{"formula": "HfTaSi", "sg": "Pnma", "case": "(001) surface", "xc": "r2SCAN meta-GGA", "WF [eV]": 4.06}
{"formula": "MoPo2O7", "sg": "P2_1/c, no. 14", "xc": "r2SCAN meta-GGA", "bulk modulus [GPa]": 40}
{"formula": "zinc antimonite", "sg": "Pbcm, no. 57", "xc": "a learned potential, on slabs that it relaxed and DFT didn't", "area-weighted surface energy of the Wulff shape (MLIP-relaxed slabs, no DFT relaxation) [J/m^2]": 0.37, "Wulff area fraction of the main facet family from slabs relaxed with a machine-learning potential but not with DFT [%]": 46, "equilibrium crystal shape (ECS) flatness (slabs relaxed by ML potential, not DFT)": 1.13, "Wulff shape elongation (MLIP-relaxed slabs, no DFT relaxation)": 2.65, "Wulff shape sphericity (MLIP-relaxed slabs, no DFT relaxation)": 0.74}
{"formula": "Sc2TeO6", "sg": "P42/mnm", "xc": "HSE06 hybrid DFT", "magnetic moment per atom [Bohr magnetons per atom]": 0.00}
{"formula": "ScPt5Ge", "sg": "P4/mmm, no. 123", "xc": "r2SCAN meta-GGA", "formation energy [eV atom⁻¹]": -0.87}
{"formula": "Mg9MnO10", "sg": "Cmmm", "xc": "r2SCAN meta-GGA", "maximum atomic magnetic moment μ_max [Bohr magnetons]": 4.08, "magnetisation μ_0M [T]": 0.00, "lowest energy among non-FM spin configurations, referenced to FM [meV per magnetic atom]": -81}
{"formula": "La2TaVO6", "sg": "P2_1/c, no. 14", "case": "(1 1 2) face", "xc": "r2SCAN meta-GGA", "specific surface energy [J/m^2]": 1.02}
{"formula": "CaMg3O4", "sg": "R-3m, no. 166", "xc": "r2SCAN meta-GGA", "average volume per atom [Å3/atom]": 10.4}